diffusion of the pair of substitutional Mn and a vacancy on Al sites along the (211) twin boundary in θ-CuAl2; DFT-r2SCAN (remark: not checked against measurements); segregation energy referenced to the identical defect in bulk CuAl₂ (negative values favor segregation) -0.51 eV